First-principles data

Compound; Space group; Theory; Result
monoclinic ordered WTe0.5Se0.5S; Cm, monoclinic; Boltzmann equation in r2SCAN+rVV10; "fraction of the phonon thermal conductivity carried by interband tunneling at 300 K (r2SCAN BTE) 0.16 %; κ_L anisotropy (max/min) at 300 K from the r²SCAN phonon BTE 19.73; lattice thermal conductivity along the least conductive direction at 300 K (BTE, r2SCAN) 2.32 W/mK; average relative linewidth ⟨Γ/ω⟩ at 300 K from the r2SCAN phonon Boltzmann equation 0.21 %; average lattice thermal conductivity at 300 K (r2SCAN+rVV10) 29.5 W/mK"
triclinic PbThMo10Re2Se6S10; P-1, triclinic; Boltzmann equation in r2SCAN; "fraction of the phonon thermal conductivity carried by interband tunneling at 300 K (r2SCAN BTE) 13.11 %; κ_L anisotropy (max/min) at 300 K from the r²SCAN phonon BTE 1.64; lattice thermal conductivity along the least conductive direction at 300 K (BTE, r2SCAN) 0.76 W/mK; average frequency-normalised phonon broadening at 300 K at the r2SCAN level 1.4 %; r2SCAN direction-averaged lattice thermal conductivity κ_L at 300 K 1.02 W/mK"
Si2TeS3; P21; Boltzmann equation in r2SCAN+rVV10; "fraction of the phonon thermal conductivity carried by interband tunneling at 300 K (r2SCAN BTE) 2.17 %; κ_L anisotropy (max/min) at 300 K from the r²SCAN phonon BTE 6.61; lattice thermal conductivity along the least conductive direction at 300 K (BTE, r2SCAN) 0.76 W/mK; average relative linewidth ⟨Γ/ω⟩ at 300 K from the r2SCAN phonon Boltzmann equation 0.91 %; average lattice thermal conductivity at 300 K (r2SCAN+rVV10) 2.7 W/mK"
tetragonal Cu2AlBSe4; I-4, tetragonal; Boltzmann equation in r2SCAN; "fraction of the phonon thermal conductivity carried by interband tunneling at 300 K (r2SCAN BTE) 2.58 %; lattice thermal conductivity anisotropy κ_max/κ_min at 300 K (r2SCAN) 1.1; r2SCAN phonon thermal conductivity κ_ph in the direction of poorest heat conduction at 300 K 4.87 W/mK; average frequency-normalised phonon broadening at 300 K at the r2SCAN level 2.0 %; average κ_L at 300 K (BTE, r2SCAN) 5.04 W/mK"